indium orthovanadate in I4_1/amd was studied in DFT-PBEsol, where its εs equals 21.3.
Within r2SCAN+rVV10, K4MgAs2 in R-3m is found to have a computed band gap Eg of 0.72 eV.
Within DFT-r2SCAN, CsRbHfF6 in F-43m is found to have a theoretical density of 4.59 g/cm3, an E_hull (compound itself excluded from the hull) of 47 meV/atom and a cohesive energy of 5.11 eV/atom.
CaIr3B4 in P6_3/m was studied in r2SCAN+rVV10, where its V/N equals 11.0 Å^3/atom.
LaPtSi3 in I4mm was studied in DFT-r2SCAN, where its theoretical density equals 7.56 g/cm3, its E_hull (compound itself excluded from the hull) equals -2 meV/atom, its cohesive energy equals 5.60 eV/atom and its total density of states (TDOS) at EF equals 0.25 per eV per atom.
tetragonal zirconium oxide sulfide (temperature: 300) was studied in PET-OMat, anharmonic (SCPH), on a structure that the potential relaxed and DFT didn't, where its MLIP-based SCPH lowest static phonon frequency of the superlattice at room temperature equals 78 cm-1, its SCPH static frequency of the lowest cell-doubling phonon at room temperature with an MLIP equals 78 cm-1, its SCPH anharmonicity score at room temperature computed with a machine-learned interatomic potential equals 0.18, its F_vib(300 K, SCPH, MLIP) equals 27.6 meV/atom and its lowest temperature of dynamical stability from SCPH with an MLIP equals 0.0 K.
Within DFT-HSE06, Rb2NbO3F in I4mm is found to have a computed band gap Eg of 2.98 eV.
Within r2SCAN, of the electrons alone, at long wavelengths, rubidium tribromide in R-3m is found to have a birefringence magnitude of 0.759 and an index of refraction (n) of 1.931.
CaLaO(BO3) in P-6m2 was studied in DFT-r2SCAN, where its computed min. direct gap equals 2.42 eV.
Within PBEsol, harmonic, AlB2-type lutetium diboride is found to have a lowest zone-centre optic phonon wavenumber calculated with PBEsol (negative when imaginary) of 362 cm-1, a PBEsol maximum zone-center phonon frequency without the nonanalytic term of 700 cm-1, a lowest cell-doubling zone-boundary phonon frequency from PBEsol (imaginary frequencies given as negative) of 129 cm-1, a PBEsol frequency of the most unstable phonon mode (negative, or 0 if no mode is unstable) of 0 cm-1, an ω_max (PBEsol phonons) of 732 cm-1 and an average phonon frequency (PBEsol) of 420 cm-1.
Dy3BiGe3S12 in R3c (compare: mixture) was studied in LDA against the same mixture, where its LDA energy relative to the mixture of competing phases equals -19 meV/atom.
Within DFT-r2SCAN, monopotassium phosphate in Fdd2 is found to have a hydrostatic piezoelectric coefficient dh of 1.2 pC/N, an algebraically smallest principal piezoelectric strain constant under a polar-axis field of -1.7 pC/N, a highest piezoelectric charge constant in shear of 2.9 pC/N and a max. thickness-shear k² of 0.5 %.